Calculated properties

Compound & Functional & Interface energy [J/m²] \\
\hline
RhPb2 on Si(001) & r2SCAN & 0.37 \\